Formula, Space group, System, Method, Remark, Result
gas-phase reaction Al(C2H5)2(CH3O) → AlH(C2H5)2 + HCHO, -, -, CCSD(T)//PBE0-D3(BJ), the same calculation in ωB97M-V missed its lab check on main-group barriers; the saddle lies below the separated products, activation enthalpy at 298 K (one step) 187.4 kJ/mol
rock salt SnAs, -, -, hybrid DFT (HSE06), not checked against measurements, Fermi surface area summed over both spins 31.8 Å⁻²; mean Fermi velocity 16.4 ×10⁵ m/s; density of states at the Fermi level 0.287 states/(eV atom)
organosilicate glass (SiCOH) with CH2 as a quarter of its bridges (modelled as Si32C16O48H32), -, "reaction Si-C + HF → Si-F + H-C of one molecule with one Si-C bond, mean over 3 typical bonds", r²SCAN on r²SCAN+rVV10 geometries, "barely checked against measurements; the glass is a bond-switching model; probably about 0.2 eV too low, to judge by coupled cluster on molecules", transition-state energy (relative to the free gas and the empty glass) 1.64 eV; activation barrier (from the molecule's lowest state beside the bond) 2.05 eV
two-atom system of uncharged O and Sn in free space, -, "lowest electronic state found, relative to the separate atoms", scalar-relativistic r²SCAN, not checked against measurements, interaction energy (0.2 Å apart) 7493.3 eV; interaction energy (0.25 Å apart) 4627.0 eV; interaction energy (0.3 Å apart) 3032.0 eV; interaction energy (0.35 Å apart) 2099.6 eV; interaction energy (0.4 Å apart) 1514.3 eV; interaction energy (0.45 Å apart) 1110.3 eV
amorphous SiN:H containing 20 at.% hydrogen (modeled as Si44N62H26), -, "reaction Si-H + H2 → Si-H + H2 of one molecule with one Si-H bond, at one 1.48 Å bond picked as typical, with the attacked Si bonded to 1 H and 3 N, and the leaving H to 1 Si, with the molecule beside it, before it reacts", r²SCAN+rVV10, the glass is a bond-switching model, Bader charge of the attacked Si 2.99 e; Bader charge of the leaving H -0.67 e; Bader charge of the molecule's attacking H 0.03 e; Bader charge of the transferred H -0.05 e
SiO2/Si0.75Ge0.25(110) strained to Si, -, "Si dangling bond (backed by three Si, a centre of the Pb family) near the interface, 0.9 Å into the Si0.75Ge0.25 from interface 1, total charge 0, reaction: Si• + HCl → Si-Cl + H", DFT (r2SCAN), "one path at one site in one model; the released atom ends up bonded, not free; not checked against measurements", energy of the initial state relative to the neutral dangling bond alone and HCl in the gas 0.85 eV; energy of the transition state relative to the neutral dangling bond alone and HCl in the gas 1.04 eV; reaction energy from separated reactants to separated products 0.72 eV
a free-standing (101) film of 4 cation layers cut from polar orthorhombic (Pca21) HfO2, -, "polar axis c, with 3 H2O taken up on each face and 1 × (H⁺ taken off on the positive face and H⁺ added on the negative face) per 36 Å² cell", r²SCAN+rVV10, not checked against measurements, mean bond length of H2O bound to 1 cation (at the polarization's negative face) 2.34 Å; mean Bader charge of H2O bound to 1 cation (at the polarization's negative face) 0.00 e
"methylated amorphous SiO2 (a model of SiOCH), with 2.8 Si-CH3 and 1.4 OH per nm²", -, "reaction C-H* + RuO4 → C-(RuO4·H)* at a full inhibitor layer of acetic acid (bound by AcOH + OH* → C2H3O2* + H2O; 0.7 per nm²), 1.45 nm² cell, gas at 10 Pa", transition-state theory on optB88-vdW//r²SCAN+rVV10, not checked against measurements; one patch of a glass that a learned potential made; the slab may have a lower form; with estimated vibrations, "Arrhenius activation energy of the reaction from the adsorbed state (250 °C) 1.22 eV; log10 of the rate constant of the reaction from the adsorbed state in s⁻¹ (250 °C) 0.0; log10 of the reverse rate constant in s⁻¹ (250 °C) 0.6; log10 of the forward rate per site in s⁻¹, ignoring the reverse reaction (250 °C) -5.5"
amorphous In-Ga-Zn oxide (In:Ga:Zn = 1:1:4), -, "In atom (with a share of the trapped electrons; neighbours O at 2.08, 2.11 and 2.12 Å; nearest metal In at 2.76 Å; 3.77 Å from the defect) at interstitial H (charge -1; as a hydroxyl; nearest metals Zn at 2.4 Å, Zn at 2.4 Å, Ga at 3.1 Å, In at 3.4 Å and Ga at 3.4 Å)", DFT (r2SCAN), "not checked against measurements; a learned potential made the glass; metals trap two of the electrons, and in HSE06 such forms are almost never as stable as charge +1; without the cell's charged background, about 0.2 eV higher per unit of positive charge; with the core hole its sign may differ", initial-state In 1s binding-energy shift (relative to its element's mean in the defect-free film) 0.11 eV; initial-state In 1s binding-energy shift (relative to the same atom without the defect) 0.47 eV
gaseous Mg(NMe2)(OH), -, name: (dimethylamido)(hydroxo)magnesium, binary-encounter-Bethe (BEB) theory on Hartree-Fock orbitals with an ωB97M-V threshold, not checked against measurements, peak total electron-impact ionization cross section 12.6 Å²; electron energy at the peak of the ionization cross section 74 eV
N in place of one Si atom 5.1 Å below the Si-terminated PtSi(011) surface, -, "axes b < a < c, N relaxes off the site", r²SCAN+rVV10 on rescaled rev-vdW-DF2 geometries, "the same calculation in rev-vdW-DF2 missed its lab check on pure metals; a whole plane shifted sideways, so it may depend on the slab's size", "substitution energy (N taken from gaseous NH3 minus 3/2 H2, Si returned to solid Si) 3.47 eV"
the reaction PH2* → PH* + H* on Al/Rh-terminated RhAl(110), -, -, rev-vdW-DF2, not checked against measurements, reaction energy (each species adsorbed separately) 0.02 eV
alpha-Al2O3, -, Ar_i, DD-RSH-CAM, the guest may have taken a host atom's site; this charge state isn't settled, "distance from the Ar atom to its nearest neighbour, Al (charge +4) 2.19 Å; distance from the Ar atom to its nearest neighbour, Al (charge +2) 2.21 Å"
hydrogen interstitial (H_i) in amorphous In-Ga oxide with In:Ga = 2:1, -, "180-atom sample no. 3, Fermi level at the conduction band minimum, against ½H2", HSE06 (relaxed in HSE06), a learned potential made the glass; not checked against measurements; includes a lasting rearrangement of the glass, "formation energy at the most stable site (charge -1, as a hydroxyl beside two trapped electrons) 0.22 eV"
an adlayer of NH2 on Si-terminated IrSi(011) (axes b < a < c), -, 1.57 nm² cell, r²SCAN+rVV10//rev-vdW-DF2, "not checked against measurements; the surface itself rearranges; may be far too high, as forms that rebuild the surface were set aside", "mean formation energy per adsorbate (14.6 per nm², against NH3(g) and H2(g)) -0.09 eV"
a Si dangling bond (backed by two N and one O) near the interface of Si2N2O on Si(001), -, "3.4 Å into the amorphous Si2N2O from interface 2, total charge 0, reaction: Si• + H2 → Si-H + H", DFT (r2SCAN), "one path at one site in one model; the released atom ends up bonded, not free; not checked against measurements", energy of the initial state relative to the neutral dangling bond alone and H2 in the gas 0.33 eV; energy of the transition state relative to the neutral dangling bond alone and H2 in the gas 1.12 eV; reaction energy from separated reactants to separated products 0.98 eV
electron-attachment-induced fragmentation of vapor-phase GaHFCl into GaHCl⁻ and neutral F, -, -, PBE0-D3(BJ)//ωB97X-D3(BJ), not checked against measurements, thermochemical threshold energy at 0 K 3.39 eV
"distorted, bare (100) slab of cubic TaN", -, "N atom (bonded to 2 Ta of the surface) of reacted NF3 (split into N (on Ta) and 3 × F (on Ta)), coverage 0.65 per nm²", PBEsol ΔSCF on r²SCAN+rVV10 geometries, "not checked against measurements; the thin slab distorts; the surface is metastable, as it has a lower form; the slab is probably too thin, so it may be 0.4 eV off; other products may be lower", "core-level N 1s binding-energy shift (relative to N bonded to 3 F in gaseous NF3, after adding the adsorbate-free surface's work function) -14.05 eV"
pseudomorphic Ta on Rh(100), -, -, DFT (PBEsol), the same calculation in r2SCAN+rVV10 missed its lab check on wetting, "energy per atom to add monolayer 1 from the unstrained bulk metal (negative if it wets) -0.09 eV; energy per atom to add monolayer 2 from the unstrained bulk metal -0.11 eV; energy per atom to add monolayer 3 from the unstrained bulk metal 0.28 eV; change in surface energy from the first monolayer, against the bulk metal -0.19 J/m²; binding energy per atom of the first monolayer against free atoms (positive if bound) 9.02 eV; energy per atom to bury the first monolayer under the substrate's top layer -1.03 eV"
reaction of the OH⁻ anion with Si(OH)3–OSiH3 (model compound for SiO2) that cleaves the Si–O linkage in water, -, "2 further explicit waters, etchant at 1 mol/L, associative path", r²SCAN-D4/SMD//B3LYP-D4, this method missed its lab check, "Gibbs energy barrier at 25 °C (largest rise from the reactants or any minimum reached first) 49.7 kJ/mol; log10 of the Eyring rate per bond in s⁻¹ (25 °C, 1 mol/L of etchant) 4.1"
gas-phase reaction BiHMe2 → BiMe2 + H, -, -, a collision-limit estimate on PBE0-D3(BJ), not checked against measurements, log10 of an upper bound on the high-pressure rate constant in s⁻¹ (200 °C) -10.1; log10 of an upper bound on the high-pressure rate constant in s⁻¹ (300 °C) -5.5; log10 of an upper bound on the high-pressure rate constant in s⁻¹ (400 °C) -2.2
bixbyite In2O3, #206, "diffusion of O-site S via O vacancies, path: the lowest for long-range travel, charge +2", DFT (PBEsol), a rival form or path lies close; not checked against measurements, lowest principal value of the saddle's elastic dipole less the ground state's orientation average (positive if it expands the crystal) 2.6 eV; middle principal value of the saddle's elastic dipole less the ground state's orientation average (positive if it expands the crystal) 6.8 eV; highest principal value of the saddle's elastic dipole less the ground state's orientation average (positive if it expands the crystal) 15.4 eV
a-InGaZnO4 (cooling rate 270 K/ps), -, "O atom (bonded to 2 Ga and 1 Zn; 3.47 Å from the defect) at interstitial H (charge -1; as a hydroxyl; nearest metals Ga at 2.4 Å, In at 2.5 Å, Zn at 2.5 Å, In at 2.8 Å and In at 2.8 Å)", HSE06 on r²SCAN geometries, "such values missed their lab check; a learned potential made the glass; metals trap two of the electrons, and in HSE06 such forms are almost never as stable as charge +1; includes a lasting rearrangement of the glass", quadrupole coupling C_Q of ¹⁷O 5.00 MHz
pristine Rh(111), -, "N atom (in C6H18HfN3; bonded to 2 C and Hf) of the adsorbed product of the step Hf(NMe2)4 → Hf(NMe2)3* + NMe2*, coverage 1.01 per nm²", r²SCAN ΔSCF on r²SCAN+rVV10 geometries, "its lab check passed, but had no case like this; the product may have lower forms; the hole is probably overscreened in this small cell", "core-level N 1s binding energy (from the Fermi level, calibrated to one measured line) 397.99 eV"